Simulation summary

crystal	case	theory	Hirshfeld charge of Ru in the first product [e]	r_C–H (new bond in product 2) [Å]	Mayer bond order of the second product's new carbon–hydrogen bond	C Hirshfeld charge (product 2) [e]
gas-phase reaction Ru(cymene)(tmm) + CH₃ → Ru(cyclo[C(CH(CH₃)₂)CHCHC(CH₂)CHCH])(tmm) + CH₄	cymene: p-cymene, tmm: trimethylenemethane	ωB97X-D3(BJ)	0.35	1.10	1.00	-0.17